Computed values

Calculations on the reaction Hf(HCOO)2* + F* + HCOOH(g) → Hf(HCOO)3* + HF(g) at a top Hf atom (originally bonded to 6 F) on HfF4 (100) surface (1.52 nm² cell) with ωB97M-V//r2SCAN+rVV10 (remark: not checked against measurements) yield a reaction energy for uptake of the ligand of -0.59 eV.
With rev-vdW-DF2//r2SCAN+rVV10, we obtain for the reaction AlH* + F* + SiH4(g) → AlH2* + SiH3F(g) at a top Al atom (originally bonded to 3 F and 3 O) on fluorinated α-phase Al2O3(0001) with 10.2 F per square nanometre (in a rebuilt form of the surface, 1.37 nm² cell) (remark: not checked against measurements; a state may be metastable; the starting site has a lower form; the surface has many rebuilt forms, and lower ones may exist) a reaction energy for uptake of the ligand of 1.40 eV.
Calculations on the reaction Al* + F* + HI(g) → AlI* + HF(g) at the added Al atom (originally bonded to 5 F) on α-AlF3(01-12) with one extra AlF3 formula unit (1.92 nm² cell) with r2SCAN+rVV10 (remark: not checked against measurements) yield a reaction energy for uptake of the ligand of 0.51 eV.
Calculations on the reaction Hf* + Cl* + Hhfac(g) → Hf(hfac)* + HCl(g) at a top Hf atom (originally bonded to 4 O and 3 Cl) on chlorinated monoclinic HfO2(-111), with 9.2 Cl per nm² (1.31 nm² cell) with HSE06-D3(BJ)//r2SCAN+rVV10 (remark: not checked against measurements; includes the strain of a crowded layer; may include a rearrangement of the surface) yield a reaction energy for uptake of the ligand of -0.57 eV.
Calculations on the reaction Hf* + F* + SiCl4(g) → HfCl* + SiFCl3(g) at the added Hf atom (originally bonded to 6 F) on HfF4(100) with a single HfF4 unit added (1.52 nm² cell) with r2SCAN+rVV10 (remark: not checked against measurements) yield a reaction energy for uptake of the ligand of -0.29 eV.
With r2SCAN+rVV10, we obtain for the reaction HfCl2* + F* + SiCl4(g) → HfCl3* + SiFCl3(g) at a top Hf atom (originally bonded to already come out onto the surface, 6.3 Å from its site, and has 6 F) on m-HfO2(-111) fluorinated to 18.3 F per nm² (in a rebuilt form of the surface, 1.31 nm² cell) (remark: not checked against measurements; the surface has many rebuilt forms, and lower ones may exist; the surface is metastable, as it has a lower form) a reaction energy for uptake of the ligand of -0.28 eV.
Calculations on the reaction Zr* + F* + HBr(g) → ZrBr* + HF(g) at a top Zr atom (originally bonded to 6 F) on β-ZrF4(-111) (1.80 nm² cell) with HSE06-D3(BJ)//r2SCAN+rVV10 (remark: not checked against measurements) yield a reaction energy for uptake of the ligand of 0.17 eV.
Calculations on the reaction ZnCl2* + PMe3(g) → ZnCl2(PMe3)* at a top Zn atom (originally bonded to 3 O) on unmodified (10-10) surface of B4-type (wurtzite) ZnO (1.34 nm² cell) with r2SCAN+rVV10 (remark: not checked against measurements; a state may be metastable) yield a reaction energy for uptake of the ligand of -1.45 eV.
With ωB97M-V//r2SCAN+rVV10, we obtain for the reaction InCl3(PMe3)* + PMe3(g) → InCl3(PMe3)2* at a top In atom (originally bonded to 5 O) on bare bixbyite In2O3(111) (1.78 nm² cell) (remark: not checked against measurements; a state may be metastable) a reaction energy for uptake of the ligand of -1.11 eV.
With r2SCAN+rVV10, we obtain for the reaction AlI* + F* + HI(g) → AlI2* + HF(g) at a top Al atom (originally bonded to 4 F and 2 O) on amorphous AlOF (in a rebuilt form of the surface, 1.39 nm² cell) (remark: not checked against measurements; a state may be metastable; one site of one small amorphous model) a reaction energy for uptake of the ligand of 0.79 eV.